DFT results

Crystal	System	Theory	Remark	Result
isolated neutral Co–Ta diatomic system	lowest electronic state found, relative to the separate atoms	scalar-relativistic LDA	not checked against measurements	interaction energy (0.3 Å apart) 10722.1 eV; interaction energy (0.35 Å apart) 7083.6 eV; interaction energy (0.4 Å apart) 4770.9 eV; interaction energy (0.45 Å apart) 3310.4 eV; interaction energy (0.5 Å apart) 2362.3 eV; interaction energy (0.6 Å apart) 1263.0 eV
isolated neutral Ne–Cl diatomic system	lowest electronic state found, relative to the separate atoms	scalar-relativistic ωB97M-V	not checked against measurements	interaction energy (0.4 Å apart) 819.6 eV; interaction energy (0.45 Å apart) 624.0 eV; interaction energy (0.5 Å apart) 480.0 eV; interaction energy (0.6 Å apart) 271.5 eV; interaction energy (0.7 Å apart) 155.1 eV; interaction energy (0.8 Å apart) 92.08 eV